DFT results

chalcopyrite CuBSe2 (I-42d), under biaxial strain of -4.5% in the (001) plane by HSE06 hybrid DFT → lattice constant a 5.083 Å, lattice constant c 10.03 Å, density 5.954 g/cm³, mean distance to the nearest neighbour 2.131 Å, shortest distance from Se to its first shell of neighbours 2.062 Å, longest distance from Se to its first shell of neighbours 2.062 Å
intermetallic CaNi2Pd2Ga6 (Amm2) by r2SCAN meta-GGA → lattice constant a 3.906 Å, lattice constant b 7.140 Å, lattice constant c 12.43 Å, density 7.558 g/cm³, mean distance to the nearest neighbour 2.525 Å
intermetallic Ir5InAl4 (P4/mmm) by r2SCAN meta-GGA → lattice constant a 2.980 Å, lattice constant c 15.88 Å, density 13.93 g/cm³, mean distance to the nearest neighbour 2.595 Å
C5H4N2O3Se2 (P-1), pressurized to 3 GPa by HSE06+D3 → lattice constant a 5.768 Å, lattice constant b 7.260 Å, lattice constant c 8.761 Å, density 2.956 g/cm³, mean distance to the nearest neighbour 1.247 Å, shortest distance from C to its first shell of neighbours 1.215 Å